Calculated properties

crystal & system & functional & remark & result \\
\hline
reaction Al(CH₃CH(CH₂)CH₃)3* → Al(CH₃CH(CH₂)CH₃)2* + CH₃CH(CH₂)CH₃* on Al/Ni-terminated NiAl(110) precovered with 1.8 CH₂CHCH₂ per nm² & lateral cell area: 1.64 nm² & rev-vdW-DF2 & the barrier may be too high, as the path starts above the reactants' lowest state; the saddle has no imaginary mode on a rigid slab; the layer rearranges into a higher form than its reference, and a lower one may exist & d_TS(Al-C), breaking bond 2.96 Å; q_ads(TS), net Bader charge 0.15 e; E_ZPE(TS) − E_ZPE(IS) 0.01 eV \\
Al(C₂H₅)₃* → Al(C₂H₅)₂* + C₂H₅* on RuAl(100) with Al termination and a CO precoverage of 7.4 per nm² & lateral cell area: 1.07 nm² & rev-vdW-DF2 & the barrier may be too high, as the path starts above the reactants' lowest state; the surface itself rearranges; the layer rearranges into a higher form than its reference, and a lower one may exist; an earlier saddle may be higher & d_TS(Al-C), breaking bond 3.37 Å; ν_imag of the transition state (magnitude, slab frozen) 43 1/cm; q_ads(TS), net Bader charge 0.15 e; E_ZPE(TS) − E_ZPE(IS) 0.04 eV \\
elementary step AlH(CH₃)₂* → AlH(CH₃)* + CH₃* on CoAl(110) (Al/Co termination) precovered with 3.3 CH₂CHCH₂ per nm² & lateral cell area: 0.91 nm² & rev-vdW-DF2 & the saddle has no imaginary mode on a rigid slab; the barrier may be too low, as DFT didn't follow the whole path & d_TS(Al-C), breaking bond 2.86 Å; q_ads(TS), net Bader charge 0.01 e; E_ZPE(TS) − E_ZPE(IS) -0.01 eV \\
the reaction Al(CH3CH(CH2)CH3)(dmap)* → Al(dmap)* + CH3CH(CH2)CH3* on Al/Cu-terminated θ-CuAl2(101) & dmap: 1-dimethylamino-2-propoxide & rev-vdW-DF2 & - & d_TS(Al-C), breaking bond 2.62 Å; ν_imag of the transition state (magnitude, slab frozen) 67 1/cm; q_ads(TS), net Bader charge -0.04 e; E_ZPE(TS) − E_ZPE(IS) -0.04 eV \\
the reaction Al(C2H5)3* → Al(C2H5)2* + C2H5* on Al-terminated Al3Ta(110) precovered with 2.9 N(CH3)2 per nm² & 1.4 nm² cell & rev-vdW-DF2 & the layer rearranges into a higher form than its reference, and a lower one may exist & d_TS(Al-C), breaking bond 2.64 Å; ν_imag of the transition state (magnitude, slab frozen) 91 1/cm; q_ads(TS), net Bader charge -0.68 e; E_ZPE(TS) − E_ZPE(IS) 0.01 eV \\